{"compound": "Rb3GaS3", "space_group": "C2/m", "method": "r2SCAN+rVV10", "nearest neighbours (Ga–S) [Å]": 2.25, "nearest neighbours (Rb–S) [Å]": 3.19}
{"compound": "NdP5O14", "space_group": "P21/c", "method": "r²SCAN", "nearest neighbours (P–O) [Å]": 1.46, "nearest neighbours (Nd–O) [Å]": 2.40}
{"compound": "CsHg2InI4", "space_group": "P1", "method": "r2SCAN+rVV10", "nearest neighbours (In–I) [Å]": 2.72, "nearest neighbours (Hg–Hg) [Å]": 3.32, "nearest neighbours (Cs–I) [Å]": 3.87}
{"compound": "Mg3AuN", "space_group": "Pm-3m", "method": "r²SCAN", "nearest neighbours (Mg–N) [Å]": 2.12, "nearest neighbours (Mg–Au) [Å]": 2.99}
{"compound": "CsSrH2F", "space_group": "P4/mmm", "method": "r²SCAN", "nearest neighbours (Sr–F) [Å]": 2.38, "nearest neighbours (Sr–H) [Å]": 2.42, "nearest neighbours (Cs–H) [Å]": 3.40}
{"compound": "YPTe", "space_group": "Pnma", "method": "r²SCAN", "nearest neighbours (P–P) [Å]": 2.28, "nearest neighbours (Y–P) [Å]": 2.85, "nearest neighbours (Y–Te) [Å]": 3.02}
{"compound": "SrY2Ge2", "space_group": "P4/mbm", "method": "r²SCAN", "nearest neighbours (Ge–Ge) [Å]": 2.54, "nearest neighbours (Sr–Ge) [Å]": 3.13, "nearest neighbours (Y–Ge) [Å]": 3.17}
{"compound": "Sr5H(PO4)3", "space_group": "P63/m", "method": "r²SCAN", "nearest neighbours (P–O) [Å]": 1.54, "nearest neighbours (Sr–H) [Å]": 2.42, "nearest neighbours (Sr–O) [Å]": 2.49}
{"compound": "Sc2MgHf", "space_group": "R-3m", "method": "r²SCAN", "nearest neighbours (Sc–Hf) [Å]": 3.15, "nearest neighbours (Mg–Mg) [Å]": 3.23}
{"compound": "Ba4NS", "space_group": "C2/m", "method": "r2SCAN+rVV10", "nearest neighbours (Ba–N) [Å]": 2.74, "nearest neighbours (Ba–S) [Å]": 3.08}
{"compound": "La6SbAs5", "space_group": "C2/m", "method": "r2SCAN+rVV10", "nearest neighbours (La–As) [Å]": 3.04, "nearest neighbours (La–Sb) [Å]": 3.19}
{"compound": "TaV5Ir2", "space_group": "P-4m2", "method": "r²SCAN", "nearest neighbours (V–V) [Å]": 2.39, "nearest neighbours (Ta–V) [Å]": 2.44, "nearest neighbours (V–Ir) [Å]": 2.68}
{"compound": "NbTe4I", "space_group": "P21/c", "method": "r2SCAN+rVV10", "nearest neighbours (Te–Te) [Å]": 2.77, "nearest neighbours (Nb–Te) [Å]": 2.80, "nearest neighbours (Te–I) [Å]": 3.19}
{"compound": "Sc2MnAl", "space_group": "P4/mmm", "method": "r²SCAN", "nearest neighbours (Sc–Mn) [Å]": 2.91, "nearest neighbours (Sc–Al) [Å]": 2.95}
{"compound": "Au8Al2Ge", "space_group": "C2/m", "method": "r²SCAN", "nearest neighbours (Au–Al) [Å]": 2.63, "nearest neighbours (Au–Ge) [Å]": 2.70}
{"compound": "Ca3NiSi3", "space_group": "C2/m", "method": "r²SCAN", "nearest neighbours (Ni–Si) [Å]": 2.38, "nearest neighbours (Si–Si) [Å]": 2.43, "nearest neighbours (Ca–Si) [Å]": 2.93}
{"compound": "Sc3HfZr", "space_group": "C2/m", "method": "r²SCAN", "nearest neighbours (Zr–Zr) [Å]": 2.77, "nearest neighbours (Hf–Zr) [Å]": 3.04, "nearest neighbours (Sc–Zr) [Å]": 3.07, "nearest neighbours (Sc–Sc) [Å]": 3.14}
{"compound": "NbW4Si10", "space_group": "I4/mmm", "method": "r²SCAN", "nearest neighbours (Si–Si) [Å]": 2.58, "nearest neighbours (W–Si) [Å]": 2.60, "nearest neighbours (Nb–Si) [Å]": 2.66}
{"compound": "FeRh2Pd", "space_group": "R-3m", "method": "r²SCAN", "nearest neighbours (Fe–Rh) [Å]": 2.55, "nearest neighbours (Pd–Pd) [Å]": 2.72}
{"compound": "LiCa2PuO6", "space_group": "P21/c", "method": "r²SCAN", "nearest neighbours (Pu–O) [Å]": 1.98, "nearest neighbours (Li–O) [Å]": 2.14, "nearest neighbours (Ca–O) [Å]": 2.33}
{"compound": "Hf3NiAl2N", "space_group": "Fd-3m", "method": "r²SCAN", "nearest neighbours (Hf–N) [Å]": 2.23, "nearest neighbours (Ni–Al) [Å]": 2.55}
{"compound": "Li2BiPuO6", "space_group": "R-3", "method": "r2SCAN+U", "nearest neighbours (Li–O) [Å]": 1.97, "nearest neighbours (Pu–O) [Å]": 2.01, "nearest neighbours (Bi–O) [Å]": 2.33}
{"compound": "Rb2TmYS4", "space_group": "P2/m", "method": "r2SCAN+rVV10", "nearest neighbours (Tm–S) [Å]": 2.72, "nearest neighbours (Y–S) [Å]": 2.75, "nearest neighbours (Rb–S) [Å]": 3.28}
{"compound": "Bi2GeO5", "space_group": "C2/c", "method": "r²SCAN", "nearest neighbours (Ge–O) [Å]": 1.75, "nearest neighbours (Bi–O) [Å]": 2.21}
{"compound": "Mg8InSn4", "space_group": "Pm-3m", "method": "r²SCAN", "nearest neighbours (Mg–Sn) [Å]": 2.93, "nearest neighbours (Mg–In) [Å]": 3.04}
{"compound": "Ca8MgPd2", "space_group": "C2/m", "method": "r²SCAN", "nearest neighbours (Ca–Pd) [Å]": 3.03, "nearest neighbours (Ca–Mg) [Å]": 3.43}
{"compound": "CsLaTe2", "space_group": "R-3m", "method": "r2SCAN+rVV10", "nearest neighbours (La–Te) [Å]": 3.25, "nearest neighbours (Cs–Te) [Å]": 3.82}
{"compound": "Ca4NS", "space_group": "P2/m", "method": "r2SCAN+rVV10", "nearest neighbours (Ca–N) [Å]": 2.44, "nearest neighbours (Ca–S) [Å]": 2.76}
{"compound": "MgMnGa2", "space_group": "P4/mmm", "method": "r²SCAN", "nearest neighbours (Mg–Ga) [Å]": 2.82, "nearest neighbours (Mn–Ga) [Å]": 2.82}
{"compound": "LaScAl4", "space_group": "R-3m", "method": "r²SCAN", "nearest neighbours (Al–Al) [Å]": 2.77, "nearest neighbours (Sc–Al) [Å]": 3.21, "nearest neighbours (La–Al) [Å]": 3.26}
{"compound": "K4PI", "space_group": "Pnma", "method": "r2SCAN+rVV10", "nearest neighbours (K–P) [Å]": 3.24, "nearest neighbours (K–I) [Å]": 3.51}
{"compound": "K2BiNpS4", "space_group": "P2/m", "method": "r2SCAN+rVV10", "nearest neighbours (Np–S) [Å]": 2.83, "nearest neighbours (Bi–S) [Å]": 2.85, "nearest neighbours (K–S) [Å]": 3.17}